Computed values

Compound	Case	Theory	Remark	Result
Ge	P-vacancy complex, experimental lattice parameters, q = 0, S = 1/2, approximately Cs symmetry	PBEsol on HSE06 geometries	probably depends on the cell's size; sensitive to the k-mesh	summed spin population Σρ(Ge) 0.99 electrons; summed spin population Σρ(P) 0.01 electrons
rutile GeO2	vanadium replacing Ge, charge 0, spin 1/2, about D2h symmetry	HSE06	-	summed spin population Σρ(Ge) 0.03 electrons; summed spin population Σρ(O) -0.01 electrons; summed spin population Σρ(V) 0.98 electrons
bixbyite Y2O3	defect pair of interstitial H and Ge replacing Y, +1 charge state, spin-1/2, at the Y site with 6 O neighbors at an average distance of 2.28 Å, near-C1 symmetry	PBEsol on HSE06 geometries	this charge is never the stable one	summed spin population Σρ(Ge) 0.31 electrons; summed spin population Σρ(H) 0.15 electrons; summed spin population Σρ(O) 0.51 electrons; summed spin population Σρ(Y) 0.04 electrons